Calculated properties

1. Y3IrAg (Fmmm): DFT (r2SCAN) occupation n_4d per Y atom 2.1, band center ε_4d − EF of occupied Y states -1.95 eV, occupation n_5d per Ir atom 8.0, band center ε_5d − EF of occupied Ir states -2.94 eV, occupation n_4d per Ag atom 9.7, band center ε_4d − EF of occupied Ag states -5.00 eV